| Crystal | Case | Functional | Remark | Result |
|---|---|---|---|---|
| unmodified copper (100) | ordered monolayer of the alkyne C20H38 (R-C≡CH → RCC* + ½ H2, R = octadecyl), Γ = 4.51 molecules nm⁻², 2/cell | r²SCAN+rVV10 on rev-vdW-DF2 geometries | this kind of calculation missed its lab check; such changes were mostly too negative | ΔΦ -1.80 eV |
| bare monoclinic HfO2(001) | ordered monolayer of the phosphonic acid C18H39O3P (R-PO(OH)2 → RPO3H* + H*, R = octadecyl, H* on a surface anion), 2.53 molecules per nm², 2 per cell | optB88-vdW on rev-vdW-DF2 geometries | this kind of calculation missed its lab check; such changes were mostly too negative; protons moved, so the layer isn't quite the equation's product; includes a rearrangement of the surface | surface-dipole contribution to the work function change on coating (vacuum-level step, no band bending) -1.19 eV |